| compound | case | method | remark | result |
|---|---|---|---|---|
| a (001) superlattice of rutile TiO2 and GeO2 | 1 and 3 cation planes in turn, stress-free, space group Cmmm | DFT (PBEsol) | not checked against measurements | calculated electronic band gap 1.56 eV |
| NaCl-type Al₀.₇₅Sc₀.₂₅N with Lu substituting 2.08% of the cations | stress-free, one quasi-random Al35Sc12LuN48 cell | r2SCAN meta-GGA | the same calculation in HSE06 missed its lab check | calculated electronic band gap (counting any defect levels) 1.88 eV |
| Mg,O-codoped wurtzite AlN with 4.17% of the cation sites occupied by Mg and 4.17% of the anion sites by O | stress-free, one quasi-random Al46Mg2N46O2 cell | HSE06 on r2SCAN+rVV10 geometries | this method missed its lab check | calculated electronic band gap (counting any defect levels) 5.32 eV |
| Hf₀.₅Zr₀.₅O₂ + 6.25 at.% Gd + 6.25 at.% Ta (cation basis), orthorhombic Pbca, antipolar | stress-free, one quasi-random Hf14Zr14Gd2Ta2O64 cell | DFT (PBEsol) | not checked against measurements; 4f levels left out | calculated electronic band gap (counting any defect levels) 3.67 eV |
| wurtzite AlN with La on 16.7% of the cation sites | (0001) film at -1% biaxial strain, one quasi-random Al40La8N48 cell | HSE06 on r2SCAN+rVV10 geometries | this method missed its lab check | calculated electronic band gap (counting any defect levels) 3.63 eV |
| Pca2₁ ZrO₂ | (111) film at -2% biaxial strain, uniform polarization reversal through the tetragonal structure | HSE06 on r2SCAN+rVV10 geometries | - | calculated electronic band gap (at the transition state) 5.78 eV |
| rutile TiO2 | (110) film strained 50% of the way to the lattice of WO2, space group Imma | r2SCAN+rVV10 | not checked against measurements | calculated electronic band gap 2.34 eV |
| anatase TiO2 with 1 Zn for Ti and 1 O vacancy in 16 formula units | lowest arrangement found, stress-free, space group Pm | DD-PBE0 on r2SCAN+rVV10 geometries | not checked against measurements | calculated electronic band gap 3.64 eV |
| germanium-doped tetragonal-phase ZrO₂ (P42/nmc), doping level 9.38% of cation sites | stress-free, one quasi-random Zr29Ge3O64 cell | HSE06 on r2SCAN+rVV10 geometries | not checked against measurements | calculated electronic band gap (counting any defect levels) 5.77 eV |
| zinc blende GaN with Y on 33.3% of the cation sites | stress-free, one quasi-random Ga32Y16N48 cell | HSE06 on r2SCAN+rVV10 geometries | this method missed its lab check | calculated electronic band gap (counting any defect levels) 3.01 eV |
| tetragonal P42/nmc phase of HfO₂ in which zirconium replaces 25% of the cations and fills consecutive cation planes normal to the polar phase's a axis one at a time | stress-free, Hf24Zr8O64 cell | DFT (PBEsol) | - | calculated electronic band gap (counting any defect levels) 4.32 eV |
| parallel-stacked WSe₂/MoSe₂/WSe₂ sandwich structure (AbA BcB AbA) | sites lettered from the bottom, anions in capitals, strained to a common lattice | rev-vdW-DF2 with spin-orbit coupling | not checked against measurements | calculated electronic band gap 0.99 eV |
| calcium-doped Hf₀.₅Zr₀.₅O₂ in the polar Pca2_1 phase, Ca on 3.12% of cation sites with compensating V_O on 1.56% of O sites | (001) film at +1% biaxial strain, one quasi-random Zr16Hf15CaO63 cell | r2SCAN+rVV10 | not checked against measurements | calculated electronic band gap (counting any defect levels) 3.93 eV |
| polar orthorhombic (Pca21) HfO₂ with Ce on 6.25% of the cation sites | (111) film at +1% biaxial strain, one quasi-random Hf30Ce2O64 cell | HSE06 on r2SCAN+rVV10 geometries | not checked against measurements | calculated electronic band gap (counting any defect levels) 3.96 eV |
| t-Hf₀.₂₅Zr₀.₇₅O₂:Sc (P42/nmc) with 6.25% Sc on the cation sublattice and 1.56% charge-compensating V_O on the O sublattice | stress-free, one quasi-random Zr23Hf7Sc2O63 cell | r2SCAN meta-GGA | not checked against measurements | calculated electronic band gap (counting any defect levels) 4.55 eV |
| 5-layer stack of BN in Ab Ca Bc Cb Bc stacking | sites lettered from the bottom, anions in capitals | HSE06 on r2SCAN+rVV10 geometries | not checked against measurements | calculated electronic band gap 5.54 eV |
| antipolar orthorhombic (Pbca) ZrO₂ doped with 6.25 cat.% Y, charge-compensated by oxygen vacancies on 1.56% of the O sites | clamped to the polar phase's (111) plane at -2% biaxial strain, in its own lowest orientation, one quasi-random Zr30Y2O63 cell | DFT (PBEsol) | not checked against measurements | calculated electronic band gap (counting any defect levels) 3.30 eV |
| (Ge, Ti) co-doped monoclinic ZrO₂ (P21/c) with 3.12% Ge and 3.12% Ti on the cation sites | stress-free, one quasi-random Zr30GeTiO64 cell | HSE06 hybrid DFT | not checked against measurements | calculated electronic band gap (counting any defect levels) 4.86 eV |
| Ba₃Zr₂O₇ member of the Ruddlesden-Popper homologous series | (001) film at -2% biaxial strain, space group Ccce | HSE06 on r2SCAN+rVV10 geometries | not checked against measurements | calculated electronic band gap 5.01 eV |
| Lu-substituted m-phase HfO₂ (P21/c) with a Lu cation fraction of 18.8% and a compensating O-vacancy fraction of 4.69% | stress-free, one quasi-random Hf26Lu6O61 cell | HSE06 on r2SCAN+rVV10 geometries | not checked against measurements | calculated electronic band gap (counting any defect levels) 5.25 eV |
| layered hexagonal Al₀.₈₃Sc₀.₁₇N alloyed with In (2.08% of the cation sublattice), flat layers imposed | stress-free, one quasi-random Al39Sc8InN48 cell | HSE06 on r2SCAN+rVV10 geometries | this method missed its lab check | calculated electronic band gap (counting any defect levels) 3.52 eV |
| aluminum and fluorine co-doped monoclinic Hf₀.₅Zr₀.₅O₂ (P21/c) with cation-site and anion-site dopant fractions of 3.12% and 1.56% respectively | stress-free, one quasi-random Zr16Hf15AlO63F cell | HSE06 on r2SCAN+rVV10 geometries | not checked against measurements | calculated electronic band gap (counting any defect levels) 5.38 eV |
| tetragonal (P42/nmc) ZrO2 with In on 6.25% of the cation sites and compensating vacancies on 1.56% of the O sites | clamped to the polar phase's (001) plane at 0% biaxial strain, in its own lowest orientation, one quasi-random Zr30In2O63 cell | HSE06 on r2SCAN+rVV10 geometries | not checked against measurements | calculated electronic band gap (counting any defect levels) 5.15 eV |
| Lu/Ta co-doped orthorhombic Pbcn Hf₀.₅Zr₀.₅O₂ with 12.5% Lu and 12.5% Ta on the cation sites | stress-free, one quasi-random Hf12Zr12Lu4Ta4O64 cell | DFT (PBEsol) | not checked against measurements | calculated electronic band gap (counting any defect levels) 4.05 eV |